First-principles data

ThCoAl4 in Cmcm / PBEsol / volume: 17.6 Å^3/atom
ZrTiCo₂Sb₂ in P4̄m2 / LDA / softest optical mode frequency at q = 0 (negative if unstable): 109.4 cm⁻¹